Within transition-state theory on r2SCAN+rVV10, the reaction RuO4 → RuO3* + O* at a full inhibitor layer of methanethiol (bound by MeSH → CH3S* + ½ H2; 6.3 per nm²) on bare Ru(0001) (1.57 nm² cell, gas at 10 Pa) (remark: not checked against measurements; an unconfirmed saddle; other bonds change too; the inhibitors move aside, over an unknown barrier; with estimated vibrations) is found to have a log10(k_rev/s⁻¹) at 250 °C of 7.2 and a log10 of the probability of reaction per gas-surface collision at 250 °C of 0.0.

Within transition-state theory on rev-vdW-DF2//r2SCAN+rVV10, the reaction [C2H2N3]* + HfCp(NMe2)3 → NMe2* + [C2H2N3]Hf(C5H5)(NMe2)2 (HfCp(NMe2)3 = (cyclopentadienyl)tris(dimethylamido)hafnium) at a full inhibitor layer of 1,2,4-triazole (bound by triazole + OH* → C2H2N3* + H2O; 3.4 per nm²) on amorphous SiO2 with 4.1 OH per nm² (1.45 nm² cell, gas at 10 Pa) (remark: not checked against measurements; a higher saddle may lie on the way; an unconfirmed saddle; one patch of a glass that a learned potential made; the by-product is still bonded; the slab has a lower form; with estimated vibrations) is found to have a log10(k_rev/s⁻¹) at 250 °C of 8.0.

Within transition-state theory on optB88-vdW//r2SCAN+rVV10, the reaction MoCl5 → MoCl4* + Cl* at a full inhibitor layer of butyl(dimethylamino)dimethylsilane (bound by SiMe2(nBu)(NMe2) → SiC8H20N* + ½ H2; 2.0 per nm²), less one molecule per cell, on clean (110) surface of tungsten (1.48 nm² slab cell, gas phase at 10 Pa) (remark: not checked against measurements; from a constrained structure, not a true saddle; other bonds change too; with estimated vibrations) is found to have a log10(k_rev/s⁻¹) at 400 °C of 9.0.

Within transition-state theory on HSE06-D3(BJ)//r2SCAN+rVV10, the reaction O-H* + Hf(MeCp)2Me(OMe) → O-Hf(MeCp)2(OMe)* + CH4 (Hf(MeCp)2Me(OMe) = methoxo(methyl)bis(methylcyclopentadienyl)hafnium) on a-Al₂O₃ with an OH site density of 7.2 sites/nm² (2.22 nm² slab cell, gas phase at 10 Pa) (remark: r2SCAN+rVV10 missed its lab check on sticking probabilities; one patch of a glass that a learned potential made; the slab has a lower form) is found to have a log10(k_rev/s⁻¹) at 250 °C of -9.7 and a log10 of the probability of reaction per gas-surface collision at 250 °C of -2.1.

The reaction [C6H5S]* + HfCl4 → Cl* + [C6H5S]HfCl3 at a full inhibitor layer of benzenethiol (bound by PhSH + OH* → C6H5S* + H2O; 4.2 per nm²), less one molecule per cell, on amorphous HfO2 with 6.7 OH per nm² (1.19 nm² cell, gas at 10 Pa) was studied in transition-state theory on r2SCAN+rVV10 (remark: not checked against measurements; from a constrained structure, not a true saddle; in the adsorbed product the ligand only bridges to the surface; one patch of a glass that a learned potential made; the products lie above the transition state; with estimated vibrations), where its log10(k_rev/s⁻¹) at 250 °C equals 10.6.

Within transition-state theory on optB88-vdW//r2SCAN+rVV10, the reaction RuO4 → RuO3* + O* at a full inhibitor layer of benzenethiol (bound by PhSH → C6H5S* + ½ H2; 2.8 per nm²), less one molecule per cell, on bare (100) face of TiN (1.78 nm² slab cell, gas phase at 10 Pa) (remark: not checked against measurements; from a constrained structure, not a true saddle; other bonds change too; the inhibitors move aside, over an unknown barrier; with estimated vibrations) is found to have a log10(k_rev/s⁻¹) at 250 °C of 8.7.

The reaction Hf(NEtMe)4 → C12H31HfN4* + H* (by C-H scission; Hf(NEtMe)4 = tetrakis(ethylmethylamido)hafnium) at a full inhibitor layer of ethanol (bound by EtOH → C2H5O* + ½ H2; 4.7 per nm²), less one molecule per cell, on clean (111) surface of copper (1.48 nm² slab cell, gas phase at 10 Pa) was studied in transition-state theory on rev-vdW-DF2//r2SCAN+rVV10 (remark: not checked against measurements; a product has no bond to the surface, and might desorb; with estimated vibrations), where its log10(k_rev/s⁻¹) at 250 °C equals 11.0.

The reaction Ru(EtCp)2 → C14H17Ru* + H* (by C-H scission; Ru(EtCp)2 = bis(ethylcyclopentadienyl)ruthenium) at a full inhibitor layer of bis(dimethylamino)dimethylsilane (bound by SiMe2(NMe2)2 → SiC6H17N2* + ½ H2; 2.0 per nm²), less one molecule per cell, on clean (110) surface of molybdenum (1.54 nm² slab cell, gas phase at 10 Pa) was studied in transition-state theory on r2SCAN+rVV10 (remark: not checked against measurements; an unconfirmed saddle; the inhibitors move aside, over an unknown barrier; with estimated vibrations), where its log10(k_rev/s⁻¹) at 250 °C equals 11.6 and its log10 of the probability of reaction per gas-surface collision at 250 °C equals 0.0.